DFT results

Q: What does r²SCAN give for τ-Mo2Co21B6?
A: The bulk modulus is 244 GPa.

Q: What does r²SCAN give for CuGeAsS in No. 31?
A: The shear modulus is 40 GPa and the Young's modulus is 102 GPa.

Q: What does r²SCAN+rVV10 give for a neutral Te vacancy in cubic GeTe in Fm-3m?
A: The change of the net moment by a vacancy is 0.00 μB.

Task: estimate the r²SCAN result for ScNbP (scandium niobium phosphide) in No. 62.
Answer: theoretical band gap 0.00 eV

Q: What does r²SCAN give for Ba4Si2O in No. 11?
A: The net moment is 0.00 μB/atom.

Task: estimate the r²SCAN+rVV10 result for the Pt-In compound Pt2In3 in No. 164.
Answer: shear modulus 49 GPa and Young's modulus 131 GPa

Q: What does r²SCAN give for an Ag8InGa7Se8S8(11-1) slab in No. 1?
A: The surface energy is 0.39 J/m2.

Task: estimate the r²SCAN result for Y2FeCrO6 (yttrium iron chromium oxide) in No. 14.
Answer: theoretical band gap 1.46 eV

Q: What does r²SCAN+rVV10 give for barium thiosilicate (Ba2SiS4) in No. 11?
A: The volume is 26.6 Å³/atom.

Q: What does r²SCAN give for a (103)-oriented surface of Sc2Ge (scandium germanide) in No. 62?
A: The surface energy is 1.45 J/m2.

Q: What does HSE06, as a correction to r²SCAN+rVV10 give for a Rb2CdSiSe4(100) slab in No. 121?
A: The ionisation energy by HSE06 is 6.27 eV and the electron affinity by HSE06 is 2.84 eV.

Q: What does r²SCAN give for Cs2PtC2H2 in No. 12?
A: The theoretical band gap is 2.12 eV.

Task: estimate the HSE06 with independent particles result for MgAl2GeN4 in Pmn21 (wavelength: 589).
Answer: absorption coefficient at 589 nm on HSE06's bands 0 per μm, electronic permittivity by independent particles on HSE06's bands 4.07 and Abbe number on HSE06's bands 38.9

Q: What does r²SCAN give for chalcopyrite AIS (remark: no self-trapped carrier was found)?
A: The hole self-trapping energy is 0.00 eV.

Q: What does r²SCAN give for lanarkite (monobasic lead sulfate)?
A: The net moment is 0.00 μB/atom.

Q: What does r²SCAN give for indium(III) arsenate (InAsO4) in No. 60?
A: The energy of formation is -1.60 eV/atom.
As measured, InAsO4 (phase not stated) has a formation enthalpy of -233.8 kcal/mol (298 K).

Task: estimate the r²SCAN result for the (101) surface of Ti4Nb3Al9 in P4/mmm.
Answer: adsorption energy of OH by r2SCAN -2.10 eV, adsorption energy of Cl by r2SCAN -2.29 eV and adsorption energy of Cl less that of OH by r2SCAN -0.196 eV

Q: What does r²SCAN give for Ca2Al2Ge3 (calcium aluminum germanide) in No. 12?
A: The energy of the cheapest swap of two unlike atoms is 1.33 eV.

Q: What does PBEsol give for the La-Mg-Ni compound LaMgNi2 in No. 51?
A: The bulk modulus is 64 GPa.

Task: estimate the r²SCAN+rVV10 result for BiSc3Te2 (bismuth scandium telluride) in No. 12.
Answer: shear modulus 37 GPa and Young's modulus 93 GPa

Task: estimate the r²SCAN+rVV10 result for RbAgHfTe3 (rubidium silver hafnium telluride) in No. 11.
Answer: bulk modulus 28 GPa

Task: estimate the r²SCAN result for RbCu2I3 (rubidium copper iodide) in No. 62.
Answer: net moment 0.00 μB/atom

Q: What does DD-r²SCANH with spin-orbit coupling give for Ag2Al2Te3Se in No. 5?
A: The theoretical band gap is 2.25 eV.

Q: What does r²SCAN+D4 give for Si(SeO3)2 in No. 14?
A: The volume is 12.9 Å³/atom.